An N atom (in a molecule with no bond to the surface; bonded to 2 C and Si) of intact adsorbed SiMe3(NEt2) on ruthenium (0001) bearing a complete H adlayer in the fcc positions (adsorbed at an areal density of 0.99/nm²) was studied in r²SCAN ΔSCF on r²SCAN+rVV10 geometries (remark: not checked against measurements; at best metastable, as a reacted form is lower), where its initial-state part of the N 1s shift (relative to N bonded to 2 C and Si in gaseous SiMe3(NEt2), after adding the adsorbate-free surface's work function) equals 0.78 eV.